Computed values

Within HSE06+D3(BJ), 1T-HfS₂ (+1.5% biaxial strain in the (0001) plane) is found to have a cell volume per atom of 21 Å3/atom.

Au₂AgIn₂Sn (space group P-4m2, #115) was studied in PBEsol, where its cell volume per atom equals 23 Å3/atom.